DFT results

compound  space group  system  theory  remark  result
Pd<sub>2</sub>Te<sub>2</sub>SeS  Pm, #6  -  PBEsol  -  aggregate compressional wave velocity V<sub>P</sub> 3.806 km s⁻¹; transverse wave speed c<sub>T</sub> in a polycrystalline solid 1.883 km s⁻¹; elastic Debye temperature θ<sub>D</sub> 229.4 K
ZnZr2N  R-3m  -  PBEsol  without LO-TO splitting  maximum zone-center phonon frequency (no LO-TO splitting) 526 cm⁻¹
NiPt<sub>2</sub>W  I-4m2, #119  -  N12  -  mean density of states in a window of roughly ±0.2 eV centred on E<sub>F</sub> 0.658 states/eV per atom; mean Fermi speed 3.928 10⁵ m/s
Pd<sub>2</sub>NbP<sub>2</sub>  P-3m1, #164  -  PBEsol  without LO-TO splitting  maximum zone-center phonon frequency (no LO-TO splitting) 350 cm⁻¹
RbIF<sub>6</sub>  R-3, #148  -  r²SCAN  -  formation energy -2.1 eV atom⁻¹
Sr2AgAuCu2Si4  C222  -  LDA  -  mean density of states in a window of roughly ±0.2 eV centred on E<sub>F</sub> 0.307 states/eV per atom
Zn<sub>3</sub>AuIr<sub>2</sub>  P4/mmm, #123  -  optB88-vdW  -  mean density of states in a window of roughly ±0.4 eV centred on E<sub>F</sub> 0.365 states/eV per atom
ErCsS<sub>2</sub>  R-3m, #166  +2.4% (0001) biaxial strain, out-of-plane dimension fixed  r²SCAN  -  net magnetization 0.8 μ_B/atom
YAgSe2  C2/m  +0.5% biaxial strain in the (010) plane  TM  -  calculated band gap 1.8 eV
K<sub>2</sub>FCl  R-3m, #166  -  r²SCAN  -  formation energy -2.5 eV atom⁻¹
Na2LiSb  Fm-3m  -  HSE06  -  calculated band gap 1.2 eV
Ba<sub>3</sub>Sb<sub>2</sub>S<sub>4</sub>Te<sub>2</sub>  R-3m, #166  -  BEEF-vdW  -  electron effective mass 0.25 m₀
IrSi<sub>2</sub>  I4/mcm, #140  -  HSE06  -  K<sub>0</sub> 227 GPa
Li<sub>5</sub>KF<sub>6</sub>  C2/m, #12  -  HSE06  -  density ρ 2.522 g/cm^3; average distance from each atom to its closest neighbor 1.938 angstrom; lattice constant a 5.292 angstrom; length of lattice vector b 9.410 angstrom; unit-cell parameter c 5.258 angstrom; β angle of the conventional unit cell 109.2 deg
SnGe<sub>7</sub>C<sub>4</sub>  P3m1, #156  -  HSE06  -  atomic volume 16 A^3/atom
Be<sub>2</sub>BaP<sub>2</sub>  I4/mmm, #139  -  PBEsol  -  formation energy -0.8 eV atom⁻¹
Pd<sub>3</sub>Ca<sub>2</sub>As  R-3m, #166  -  r²SCAN  -  density ρ 6.994 g/cm^3; average distance from each atom to its closest neighbor 2.786 angstrom; lattice constant a 5.556 angstrom; unit-cell parameter c 12.64 angstrom; avg. NN distance at the Pd site (12 neighbors) 2.947 angstrom
Zn<sub>3</sub>Hg<sub>2</sub>MgTe<sub>6</sub>  P3m1, #156  -  PBEsol  doubtful  κ<sub>L</sub> along the c axis at 300 K 1.198 W m⁻¹ K⁻¹
Pb<sub>2</sub>CGe  Fmm2, #42  -  HSE06  -  mean density of states in a window of roughly ±0.2 eV centred on E<sub>F</sub> 0.270 states/eV per atom; mean Fermi speed 9.057 10⁵ m/s
AlY<sub>3</sub>N  Pm-3m, #221  +1.6% (111) biaxial strain, out-of-plane dimension fixed  r²SCAN  -  bulk resistivity at room temperature 28 uOhm cm
Pb<sub>3</sub>S<sub>2</sub>Se  C2/c, #15  (001) biaxial strain, ε = -0.8%  r²SCAN  -  atomic volume 27 A^3/atom
AgTlI2  I4/mcm  at 4 GPa  LDA  -  calculated minimum direct energy gap 0.996 eV
AlPdZrMg  F-43m, #216  -  OFR2  -  mean density of states in a window of roughly ±0.2 eV centred on E<sub>F</sub> 0.438 states/eV per atom; mean Fermi speed 5.051 10⁵ m/s
ZrCdSeO<sub>6</sub>  P312, #149  in the CdTiSeO<sub>6</sub> lattice  LDA  -  calculated band gap 1.3 eV